At the PBEsol level, a 2D slab of ZrSn2S6 shows an electron affinity of 5.67 eV.
At the HSE06 level, a 2D slab of HfZrTiSe6 shows an electron affinity of 4.98 eV.
According to PBEsol0, a 2D slab of BP (boron monophosphide) has an electron affinity of 3.86 eV.
According to PBEsol, a sheet of Sn2GeSe6 (+3% biaxial strain in its plane) has an electron affinity of 5.55 eV.
According to PBEsol+D3, a sheet of SnO has an electron affinity of 2.57 eV.
At the LDA level, a 2D slab of MoS2 (molybdenum(IV) sulfide) shows an electron affinity of 4.32 eV.
According to PBE, a 2D slab of WSSe (remark: doubtful) has an electron affinity of 4.09 eV.
According to PBEsol, a 2D slab of PtTe2 (platinum ditelluride) (uniaxial Δa/a_0 = +1.5%, with a the shortest lattice vector) has an electron affinity of 4.07 eV.
According to PBE0@PBE, a 2D slab of SnPtSe4 (uniaxially strained in-plane by +1.2%, normal to a shortest lattice vector) has an electron affinity of 4.28 eV.
According to PBEsol, a 2D slab of Bi5SbSeTe8 (uniaxial Δa/a_0 = +0.75%, with a the shortest lattice vector) has an electron affinity of 4.58 eV.
At the PBE level, a 2D slab of HfSSe (uniaxial Δa/a_0 = +1.6%, with a the shortest lattice vector) shows an electron affinity of 5.01 eV.
According to LAK, a sheet of AlTe has an electron affinity of 3.11 eV.
According to LDA, a 2D slab of Sn2Ge2Se5S3 (biaxial in-plane strain ε = -1.2%) (remark: doubtful) has an electron affinity of 5.85 eV.
At the PBE+D3(BJ) level, a 2D slab of GeS (germanium(II) sulfide) (biaxial in-plane strain ε = +0.75%) shows an electron affinity of 3.26 eV.
At the PBEsol level, a sheet of SnSiS2Se2 (+1.2% biaxial strain in its plane) (remark: doubtful) shows an electron affinity of 5.66 eV.
At the LDA level, a 2D slab of SnHgSeTe (biaxial in-plane strain ε = +2.25%) (remark: doubtful) shows an electron affinity of 4.63 eV.
At the PBEsol level, a 2D slab of Hf2SnS3Se3 (biaxial in-plane strain ε = -3%) (remark: doubtful) shows an electron affinity of 5.59 eV.
According to PBE, a 2D slab of ordered GeS0.5Se0.5 (biaxial in-plane strain ε = +2.4%) has an electron affinity of 3.47 eV.
According to r2SCAN, a 2D slab of PbBi2Te4 has an electron affinity of 4.38 eV.
At the AM05 level, a sheet of ZnCl2 shows an electron affinity of 2.91 eV.
At the PBE level, a 2D slab of ScSbSe2Te (remark: doubtful) shows an electron affinity of 4.12 eV.
According to PBE, a 2D slab of SnPbSSe (remark: doubtful: the k-points may have missed a band edge, or a crossing of bands) has an electron affinity of 2.89 eV.
According to PBE, a 2D slab of W2MoS3Se3 (uniaxially strained in-plane by -1.2%, normal to a shortest lattice vector) (remark: doubtful) has an electron affinity of 3.51 eV.
According to revPBE+D3(BJ), a 2D slab of PbZnTe2 (biaxial in-plane strain ε = -0.5%) (remark: doubtful) has an electron affinity of 3.73 eV.